Calculated properties

SrRh2Ge2 (I4/mmm, #139) by r²SCAN → mass density 7.63 g/cc, energy relative to competing phases -110 meV atom⁻¹, cohesive energy of the solid 4.93 eV atom⁻¹, DOS at EF 0.26 per eV per atom
MnZr2O6 (C2/m, #12) by r²SCAN+U → mass density 5.73 g/cc, energy relative to competing phases 124 meV atom⁻¹
rocksalt ZrSe (Fm-3m, #225) by r²SCAN+rVV10 → mass density 6.96 g/cc, energy relative to competing phases 393 meV atom⁻¹, cohesive energy of the solid 5.54 eV atom⁻¹, DOS at EF 0.76 per eV per atom
rhombohedral aluminum carbide by r²SCAN → mass density 2.98 g/cc, energy relative to competing phases -220 meV atom⁻¹, cohesive energy of the solid 5.54 eV atom⁻¹; vs measured: density = 2.99 g/cm³ (hexagonal)
Tb2Os2Al (Immm, #71) by r²SCAN → mass density 11.71 g/cc, energy relative to competing phases 14 meV atom⁻¹, DOS at EF 0.74 per eV per atom
Ba2Sr3CaMg2Si4O16 (P3m1, #156) by r²SCAN → mass density 4.56 g/cc, energy relative to competing phases 7 meV atom⁻¹, cohesive energy of the solid 6.09 eV atom⁻¹
Ni7Cu2 (P-31m, #162) by r²SCAN → mass density 9.28 g/cc, energy relative to competing phases 39 meV atom⁻¹, cohesive energy of the solid 4.45 eV atom⁻¹, DOS at EF 1.10 per eV per atom
Ho2Ta2C3 (C2/m, #12) by r²SCAN → mass density 11.29 g/cc, energy relative to competing phases -9 meV atom⁻¹, DOS at EF 0.42 per eV per atom
Ti3SnN (Cmcm, #63) by r²SCAN → mass density 6.14 g/cc, energy relative to competing phases -32 meV atom⁻¹, cohesive energy of the solid 5.50 eV atom⁻¹, DOS at EF 0.62 per eV per atom
Tm3Fe2Ge3 (Cmcm, #63) by GGA-PBEsol → mass density 9.75 g/cc, energy relative to competing phases 5 meV atom⁻¹, DOS at EF 0.54 per eV per atom
sulvanite-type copper niobium selenide by r²SCAN+rVV10 → mass density 5.63 g/cc, energy relative to competing phases -74 meV atom⁻¹, cohesive energy of the solid 4.31 eV atom⁻¹
NbTeSe (P3m1, #156) by vdW-DF3-opt2 → mass density 6.81 g/cc, energy relative to competing phases 41 meV atom⁻¹, DOS at EF 1.18 per eV per atom